Computed values

Formula, Symmetry, Method, Imaginary part of the interband dielectric function at 0.5 eV, Imaginary part of the interband dielectric function at 0.75 eV, Imaginary part of the interband dielectric function at 1 eV, Imaginary part of the interband dielectric function at 1.25 eV, Imaginary part of the interband dielectric function at 1.5 eV, Imaginary part of the interband dielectric function at 2 eV
Cu2SBr2, "C2/m, No. 12", r²SCAN, 18, 15, 7.8, 5.3, 1.5, 1.4